Calculated properties

* conversion of singlet octahedral [GaF(OH)(H2O)4]⁺ to singlet trigonal bipyramidal [GaF(OH)(H2O)3]⁺ in aqueous solution, balanced with H2O(l): r2SCAN-D4/SMD//B3LYP-D4 with no outer waters (remark: not checked against measurements) standard Gibbs energy difference (products − reactants) at 25 °C 15.7 kJ mol⁻¹
* gas-phase reaction [Ga(NHtBu)3]2 → 2 Ga(NHtBu)3: PBE0-D3(BJ) (remark: not checked against measurements) ΔH_diss(298 K) 168.1 kJ mol⁻¹, ΔS_rxn at 298 K and 1 bar 249 J/(mol K)
* the reaction RuO(EtCp)* → Ru(EtCp)* + O* on Ru(10-11): RPBE//rev-vdW-DF2 activation energy from the adsorbed reactant 0.13 eV
* p(2×2)-O/Ir(111) (0.25 ML, fcc hollow), C atom (bonded to 3 H and C; one of 3 alike) of intact adsorbed AlEt3, coverage 0.98 × 10¹⁴ cm⁻²: PBEsol ΔSCF on r2SCAN+rVV10 geometries (remark: not checked against measurements; at best metastable, as a reacted form is lower) core-level C 1s binding-energy shift (relative to C bonded to 3 H and C in gaseous AlEt3, after adding the adsorbate-free surface's work function) -1.27 eV
* W5Si3 (space group I4/mcm), W vacancy, the 4b W site: RPBE + defect scattering theory (remark: not checked against measurements; spin-orbit coupling would change it) orientationally averaged specific residual resistivity (dilute limit) 46.8 μΩ cm per at.%
* gas-phase dissociative electron attachment e⁻ + Hthd → (CH3)3CC(O)CHC(OH)C(CH2)(CH3)2⁻ (rearranged) + H, parent molecule: 2,2,6,6-tetramethyl-3,5-heptanedione (enol): B2GP-PLYP-D3(BJ)//ωB97X-D3(BJ) (remark: not checked against measurements) 0 K thermochemical threshold energy 1.47 eV
* host-network oxygen near the interface of a-InGa3Zn2O8 covered by a-Al2O3, 1.2 Å into the amorphous Al2O3 from interface 1, total charge +1, reaction: O-H → H on another O, sought towards the channel's middle: r2SCAN + harmonic transition-state theory (remark: one path at one site in one model; the products have a lower arrangement; only H's modes are counted, with one too many at the saddle; no tunnelling; not checked against measurements) deuterium kinetic isotope effect (kH/kD) for the backward reaction at 125 °C 1.3, deuterium kinetic isotope effect (kH/kD) for the backward reaction at 400 °C 1.2
* amorphous In-Ga mixed oxide with a molar In-to-Ga ratio of 1:1, In atom (bonded to 6 O at 2.08 to 2.42 Å), defect-free, melt-quenched sample 4: LAK on r2SCAN geometries (remark: such values missed their lab check, which had only other elements; a learned potential made the glass) C_Q(¹¹⁵In) -267 MHz
* hydroxylated α-Al2O3(0001), with 15.3 bridging OH per nm², surface O atom (bonded to 2 Al, and to Al of the adsorbate; accepting an H bond from O; level with the adsorbate-free surface's top heavy atom) beside the adsorbed product of the step O-AlMe2* + O3 → O-AlMe(OOOMe)* (earlier: AlMe3 monomer binds at O-H and loses Me as CH4), coverage 0.73 per nm²: r2SCAN on r2SCAN+rVV10 geometries (remark: the product may have lower forms) ground-state Bader charge of O -1.64 e, Bader charge of O with the core hole (hole charge included) -0.92 e
* In-Ga-Zn oxide (amorphous, 3:2:1 metal atomic ratio), Ga atom (bonded to 4 O; 3.03 Å from the defect) at an O vacancy (charge 0; the missing O was bonded to 2 In and 1 Ga; nearest metals In at 1.8 Å, In at 2.3 Å, Ga at 2.6 Å, Ga at 3.0 Å and Ga at 3.3 Å): HSE06 on r2SCAN geometries (remark: such values missed their lab check; a learned potential made the glass; it may ionize in a larger cell) ⁷¹Ga quadrupole coupling C_Q (eQV_zz/h) -10.8 MHz
* W interstitial in a-WSi2, geometry-optimized from the largest cavities, site average: PBEsol on r2SCAN geometries (remark: the same calculation in r2SCAN missed its lab check; a learned potential made the glass; the glass settled further at some sites; single hops understate the barrier to diffusion) lowest barrier for a single hop 1.24 eV, E_sol at the TS of the minimum-barrier hop (vs. bulk W) 1.29 eV
* dried a-SiO2 with strained, exposed Si atoms and 1.4 free OH groups per nm², surface O atom (bonded to 2 Si, and to Hf of the adsorbate; 1.0 Å below the adsorbate-free surface's top heavy atom; one of 2 alike) beside intact adsorbed HfF4, coverage 0.69 × 10¹⁴ cm⁻²: r2SCAN on r2SCAN+rVV10 geometries (remark: one small patch, and a learned potential made the glass; the surface is metastable, as it has a lower form; partly dissociated, with a bond stretched by over 18%; at best metastable, as a reacted form is lower) ground-state Bader charge of O -1.56 e, Bader charge of O with the core hole (hole charge included) -0.91 e, spread of initial-state O 1s binding-energy shifts over like sites (maximum minus minimum) 0.19 eV